Calculated properties

According to PBEsol, KLiNb₂O₆ (C2, #5) (+0.8% biaxial strain in the (001) plane) (remark: doubtful) has a harmonic average of the effective mass of holes over crystal directions of 1.812 mₑ. According to mBJ, In₂GeSiO₇ (Cm, #8) (remark: doubtful) has a harmonic average of the effective mass of holes over crystal directions of 2.563 mₑ.